1. Ba₃Rh₆PtB₂ (space group R3̄m): r2SCAN barium 5d density of states at the Fermi energy per eV per barium atom 0.22, rhodium 4d density of states at the Fermi energy per eV per rhodium atom 0.58, platinum 5d density of states at the Fermi energy per eV per platinum atom 0.31, boron 2p density of states at the Fermi energy per eV per boron atom 0.19